Calculated properties

PBE0-D3(BJ) predicts that gaseous Sc(N(CH3)2)3 has a center-to-ligand Sc-N distance of 2.004 Å, an IAO charge on the central Sc of 1.33 e and a partial atomic charge of the central Sc by Bader partitioning of 1.96 e.

ωB97X-D3(BJ) gives the gas-phase reaction of ScCl3 with HN(CH3)2 to form Sc(N(CH3)2)Cl2 by proton transfer and HCl elimination a distance between the newly bonded Sc and N atoms in the first product of 1.93 Å, a Mayer bond order of the first product's new scandium–nitrogen bond of 1.08, a q_Sc (Hirshfeld, product 1) of 0.68 e, a distance between the newly bonded H and Cl atoms in the second product of 1.28 Å and a Mayer bond index for the H-Cl bond formed in the second product of 0.99.

B3LYP-D4/C-PCM predicts that the second intermediate in the aqueous cleavage of the Sc-N bond of Sc(OH)2(H2O)-NHSc(OH)2(H2O) (a cluster model of ScN) by H2O2 (keeping its O-O bond) (3 further explicit waters, etchant at 1 mol/L, a path on which the metal first binds the new group; at this point: with the bond whole and a new group other than water on the metal) has a scandium–nitrogen separation along the bond to the leaving group of 2.220 Å.

B3LYP-D4/C-PCM gives the transition state in the aqueous cleavage of the Sc-N bond of Sc(OH)2(H2O)-NHSc(OH)2(H2O) (a cluster model of ScN) by water (3 further explicit waters, in pure water, hydrolysis; at this point: Sc-N breaks and H transfer) a scandium–nitrogen separation along the bond to the leaving group of 2.854 Å and a magnitude of the unstable-mode frequency of 141 cm^-1.

ωB97X-D3(BJ) predicts that gaseous Sc(NH2)⁻ (doublet, anion of: amidoscandium) has a r(Sc-N) of 2.068 Å.

ωB97X-D3(BJ) gives the gas-phase protolysis ScCl3 + (CH3)3CNH2 → Sc((CH3)3CNH)Cl2 + HCl a distance between the newly bonded Sc and N atoms in the first product of 1.94 Å, a Mayer bond order of the first product's new scandium–nitrogen bond of 1.00, a q_Sc (Hirshfeld, product 1) of 0.57 e, a distance between the newly bonded H and Cl atoms in the second product of 1.28 Å and a Mayer bond index for the H-Cl bond formed in the second product of 0.99.

PBE0-D3(BJ) gives gaseous Sc(iPr-fmd)3 (iPr-fmd: N,N'-diisopropylformamidinato) a d(Sc-N), centre to ligand of 2.201 Å, an intrinsic atomic orbital charge on the central Sc of 1.35 e and a QTAIM atomic charge q(Sc) at the central atom of 2.12 e.